DFT results

DFT (PBEsol) run on CaAu₂ (P6/mmm, No. 191) finished: net moment = 0.00 μB/atom
DFT (r2SCAN) run on padmaite (BiPdSe) finished: width of the hyperbolic range of photon energy = 0.00 eV, chroma C* = 3, lightness L* = 76, redness a* = 3, yellowness b* = -1, least plasma energy over polarisations = 2.85 eV
DFT (r2SCAN) run on Cs2CaSiO4 (I-4) finished: energy of formation = -2.67 eV/atom
DFT (r2SCAN) run on Cs3NaGe4 (Cmcm), temperature: 300 finished: share of the heat-carrying phonons' scattering that is by four-phonon collisions at 300 K by the Boltzmann equation in r2SCAN = 16 %, free path beyond which half of the heat is carried at 300 K by the Boltzmann equation in r2SCAN = 5.0 nm